Computed values

| compound | symmetry | case | functional | remark | result | observed |
|---|---|---|---|---|---|---|
| Pd₃Cu/Pd(111) (ε = +1.4%) | - | - | RPBE | - | d-band centre (ε_d) -1.63 eV; minimum energy change for swapping with a second-layer atom -0.14 eV; offset of OH above the linear scaling relation -0.07 eV | - |
| Ti3Pt2Bi2 | I4/mmm | - | r2SCAN+rVV10 | - | largest local moment 0.63 μB; saturation magnetisation μ_0M_s 0.00 T; absolute value of the spin polarization at E_F 0.0 %; magnetic energy difference ΔE = E_other − E_FM (lowest-energy other order) -11 meV per magnetic atom | - |
| ThPtIn | P-62m | - | DFT-r2SCAN | - | E_form -1.09 eV/atom | - |
| NiAs-type NiBi | P6₃/mmc, #194 | - | DFT-PBE | - | E_form -0.02 eV/atom | formation enthalpy = -7.8 kJ/mol |
| AcRuGe | I4₁md, #109 | - | DFT-r2SCAN | - | magnetization M 0.00 Bohr magnetons per atom | - |
| LiAlS₂ | P1, #1 | - | DFT-r2SCAN | - | computed band gap 3.65 eV | - |
| ZnTe–CdTe alloy (10% CdTe) doped with P to 10^17.05 cm⁻³, grown at 900 °C, anion share 0.4 and a hydrogen partial pressure of 10^0 bar, with a post-growth anneal at 400 °C | - | - | Our DFT code (r2SCAN) | in holes, at the solubility limit | doping limit in cm⁻³ (log10) 20.09 | - |
| PbF₄ | I4₁/amd, #141 | (101) facet | band alignment in G0W0 (on r2SCAN's bands) | - | ionization energy (G0W0) 12.18 eV; depth of the G0W0 conduction band minimum below the vacuum level at the most stable surface 8.27 eV | - |
| ZnTe with 10% ZnSe, doped with 10^20.3 cm⁻³ Na, grown at 1000 °C with anion share 0.4 | - | - | VASP (PBEsol with hybrid band edges) | - | log10 p (cm^-3) 17.02; log10(compensating charge concentration [cm^-3]) 19.35; dopant supersaturation 0.213 eV | - |
| Se–Ga pair in 8-µm-thick silicon with a doping concentration of 3×10¹⁴ cm⁻³ | - | - | drift-diffusion with capture rates from HSE06-corrected PBE levels and PBE couplings | - | base-10 logarithm of the dark current density -19.4 A/cm² | - |
| ZnAl₂Sb₂I₂ | P-4m2, #115 | (001) facet | r2SCAN+rVV10 | - | VBM depth below vacuum (semi-local functional) 4.36 eV; electron affinity E_ea calculated with a semilocal XC functional 3.46 eV | - |
| LaAuSi | P-6m2 | - | r2SCAN+rVV10 | - | largest local moment 0.04 μB; saturation magnetisation μ_0M_s 0.03 T; absolute value of the spin polarization at E_F 18 %; magnetic energy difference ΔE = E_other − E_FM (lowest-energy other order) 2 meV per magnetic atom | - |